Simulation summary

| Formula | Symmetry | Case | Theory | Remark | Result |
|---|---|---|---|---|---|
| HZO (HfZrO4) | Pc, No. 7 | Sc–vacancy defect pair (Sc_{Hf}–V_{O}), at an O site coordinated by 2 Hf and 1 Zr (mean distance 2.11 Å), magnetic moment 1 μB in charge state -2 and 0 μB in charge state -3, metastable configuration in charge state -2 | HISS | the pair isn't bound at some charges; such values missed their lab check | vertical absorption energy for exciting an electron from the defect at charge -3 to the conduction band 1.55 eV |
| SiH2I2* → SiHI2* + H* elementary reaction on Si-terminated PtSi ((011) facet, axes b < a < c) with an I precoverage of 6.3 per nm² | - | lateral cell area: 1.58 nm² | harmonic transition-state theory on RPBE//rev-vdW-DF2 | the surface itself rearranges | log10 of the reverse rate constant in s⁻¹ at 300 °C, per site at unit coverages 2.6 |